{"compound": "TaMoSe4", "space_group": "#187", "system": "neutral v_Se (next to 3 Mo), 24 atoms per supercell", "method": "rev-vdW-DF2", "mean radial shift ⟨Δr⟩ of the defect's first neighbours (negative if inward) [Å]": -0.026, "displacement d_max of the most displaced host atom [Å]": 0.039}
{"compound": "cubic perovskite KMgF3", "system": "neutral v_K, 40 atoms per supercell", "method": "r2SCAN", "mean radial shift ⟨Δr⟩ of the defect's first neighbours (negative if inward) [Å]": 0.069, "displacement d_max of the most displaced host atom [Å]": 0.069}
{"compound": "TiWPd2Si4", "space_group": "P4/mmm", "system": "neutral Pd-on-W antisite, 32-atom cell", "method": "PBEsol", "mean radial shift ⟨Δr⟩ of the defect's first neighbours (negative if inward) [Å]": 0.003, "displacement d_max of the most displaced host atom [Å]": 0.053}
{"compound": "6R-TaS2", "system": "neutral v_S (site 2 of 4), 24 atoms per supercell", "method": "r²SCAN+rVV10", "mean radial shift ⟨Δr⟩ of the defect's first neighbours (negative if inward) [Å]": 0.187, "displacement d_max of the most displaced host atom [Å]": 0.469}
{"compound": "delafossite CuGaO2", "system": "neutral v_Cu, 28 atoms per supercell", "method": "r2SCAN", "mean radial shift ⟨Δr⟩ of the defect's first neighbours (negative if inward) [Å]": 0.034, "displacement d_max of the most displaced host atom [Å]": 0.063}
{"compound": "Pb2ZrTiO6", "space_group": "#8", "system": "neutral v_Pb (site 1 of 2), 30 atoms per supercell", "method": "PBEsol", "mean radial shift ⟨Δr⟩ of the defect's first neighbours (negative if inward) [Å]": 0.327, "displacement d_max of the most displaced host atom [Å]": 0.437}
{"compound": "GeBiSbTe4", "space_group": "R3m", "system": "neutral Te-on-Bi antisite, 28-atom cell", "method": "rev-vdW-DF2", "mean radial shift ⟨Δr⟩ of the defect's first neighbours (negative if inward) [Å]": -0.002, "displacement d_max of the most displaced host atom [Å]": 0.144}
{"compound": "Suzuki-type Na6CdCl8", "system": "neutral v_Na, 30 atoms per supercell", "method": "PBE", "mean radial shift ⟨Δr⟩ of the defect's first neighbours (negative if inward) [Å]": 0.081, "displacement d_max of the most displaced host atom [Å]": 0.104}
{"compound": "ZrSn3S8", "space_group": "#166", "system": "neutral v_Sn, 24 atoms per supercell", "method": "PBE", "mean radial shift ⟨Δr⟩ of the defect's first neighbours (negative if inward) [Å]": -0.170, "displacement d_max of the most displaced host atom [Å]": 0.829}
{"compound": "InAs", "system": "neutral As_In, 32 atoms per supercell", "method": "PBE", "mean radial shift ⟨Δr⟩ of the defect's first neighbours (negative if inward) [Å]": -0.030, "displacement d_max of the most displaced host atom [Å]": 0.030}
{"compound": "Ti4Al2CN", "space_group": "#164", "system": "neutral v_C, 32 atoms per supercell", "method": "PBE", "mean radial shift ⟨Δr⟩ of the defect's first neighbours (negative if inward) [Å]": 0.065, "displacement d_max of the most displaced host atom [Å]": 0.065}
{"compound": "hexagonal CdTe", "system": "neutral v_Te, 36 atoms per supercell", "method": "PBEsol", "mean radial shift ⟨Δr⟩ of the defect's first neighbours (negative if inward) [Å]": -0.375, "displacement d_max of the most displaced host atom [Å]": 1.168}